First-principles data

According to RPBE on rescaled r²SCAN geometries, H migration by the interstitial mechanism in MoP (P-6m2) (remark: not checked against measurements) has an E_m (3D diffusion, without ZPE) of 1.62 eV and a ZPE-corrected 3D migration barrier (ZPE from r2SCAN) of 1.64 eV.
At the RPBE on rescaled r²SCAN geometries level, C_i diffusion in Al3 Ni2 (No. 164) (remark: not checked against measurements) shows an E_m (3D diffusion, without ZPE) of 0.83 eV and a ZPE-corrected 3D migration barrier (ZPE from r2SCAN) of 0.80 eV.
According to r²SCAN+rVV10 on rescaled r²SCAN geometries, H migration by the interstitial mechanism in VC (Fm-3m) (remark: not checked against measurements; run without spin, though r2SCAN would give the crystal moments) has an E_m (3D diffusion, without ZPE) of 0.39 eV and a ZPE-corrected 3D migration barrier (ZPE from r2SCAN) of 0.27 eV.
At the RPBE on rescaled r²SCAN geometries level, H_i diffusion in NbC (niobium(IV) carbide) (No. 225) (remark: not checked against measurements; the barrier differs much at the rougher settings that chose the path) shows an E_m (3D diffusion, without ZPE) of 0.45 eV and a ZPE-corrected 3D migration barrier (ZPE from r2SCAN) of 0.31 eV.
According to r²SCAN+rVV10 on rescaled r²SCAN geometries, C migration by the interstitial mechanism in AuAl2 (Fm-3m) (remark: not checked against measurements) has an E_m (3D diffusion, without ZPE) of 0.94 eV and a ZPE-corrected 3D migration barrier (ZPE from r2SCAN) of 0.88 eV.
At the PBEsol on rescaled r²SCAN geometries level, F_i diffusion in Cu (copper) (No. 225) (remark: not checked against measurements) shows an E_m (3D diffusion, without ZPE) of 0.21 eV and a ZPE-corrected 3D migration barrier (ZPE from r2SCAN) of 0.20 eV.
At the r²SCAN+rVV10 on rescaled r²SCAN geometries level, P migration by the interstitial mechanism in NiSi (Pnma) (at rest P takes a site of Ni and pushes that atom out) (remark: not checked against measurements; reaching this path from the most stable site may cost more) shows an E_m (3D diffusion, without ZPE) of 1.89 eV and a ZPE-corrected 3D migration barrier (ZPE from r2SCAN) of 1.87 eV.
According to RPBE on rescaled r²SCAN geometries, N_i diffusion in Hf (hafnium) (No. 194) (remark: the same calculation in r2SCAN missed its lab check on diffusivities) has an E_m (3D diffusion, without ZPE) of 2.49 eV and a ZPE-corrected 3D migration barrier (ZPE from r2SCAN) of 2.47 eV.